compound & symmetry & case & functional & remark & PL FWHM (0 K, electron capture, initial charge +1) [eV] & 0 K emission peak width (FWHM) for capture of a VBM hole by the 0 charge state [eV] \\
\hline
beta-Si3N4 & P63/m & C on Si's site next to a vacancy of N, on the N site with 3 Si neighbours at a mean 1.73 Å, net spin 0 μB at charge +1 and 1 μB at charge 0 & DFT-r2SCAN & such values missed their lab check & 0.53 & 0.74 \\